Calculated properties

Task: estimate the optB86b-vdW on r2SCAN geometries result for vacancy-assisted gold migration in RuAl [Pm-3m] (substitutional on the Ru site, paired with V_Ru) (remark: the same calculation in r2SCAN missed its lab check; an upper bound).
Answer: extrinsic diffusion activation energy (fixed vacancy concentration) 2.17 eV